1. amorphous HfO2 with one added Zr atom, net charge +4, mean of per-cell minimum-energy sites: r2SCAN (remark: this method missed its lab check; a learned potential made the glass) first-neighbour distance of the Zr atom 2.01 angstrom